{"formula": "Ti2Zn3", "sg": "I4/mmm", "xc": "r2SCAN", "volume [Å³/atom]": 15}
{"formula": "KZn(HSO4)(SO4)·2H2O", "sg": "P1", "xc": "r2SCAN", "volume [Å³/atom]": 11}
{"formula": "Sn2PSe", "sg": "R-3m", "xc": "r2SCAN", "volume [Å³/atom]": 24}
{"formula": "La6AuGe2", "sg": "Immm", "xc": "r2SCAN", "volume [Å³/atom]": 31}
{"formula": "C13H18N2O", "sg": "P2_1", "xc": "r2SCAN+rVV10", "volume [Å³/atom]": 8}
{"formula": "AgIn4SbSe8", "sg": "R3m", "xc": "r2SCAN+rVV10", "volume [Å³/atom]": 27}
{"formula": "Ni4IrPt4", "sg": "I4/mmm", "xc": "r2SCAN", "volume [Å³/atom]": 13}
{"formula": "Sr2Pd6CuSi", "sg": "C2/m", "xc": "r2SCAN", "volume [Å³/atom]": 20}
{"formula": "Rh3S8", "sg": "P2_1/c", "xc": "r2SCAN", "volume [Å³/atom]": 17}
{"formula": "Ba3Al2(PO4)4", "sg": "P-1", "xc": "r2SCAN", "volume [Å³/atom]": 14}
{"formula": "Cd3AsIBr2", "sg": "Pm", "xc": "r2SCAN+rVV10", "volume [Å³/atom]": 32}
{"formula": "Zr3SnP", "sg": "Cmcm", "xc": "r2SCAN", "volume [Å³/atom]": 21}
{"formula": "RaHf(BO3)2", "sg": "R-3c", "xc": "r2SCAN", "volume [Å³/atom]": 13}
{"formula": "Sr3Fe2O6", "sg": "R-3c", "xc": "r2SCAN+U", "volume [Å³/atom]": 13}
{"formula": "NaPbInTe3", "sg": "P2_1/m", "xc": "r2SCAN+rVV10", "volume [Å³/atom]": 37}
{"formula": "Ba3AlBi3", "sg": "Cmce", "xc": "r2SCAN+rVV10", "volume [Å³/atom]": 40}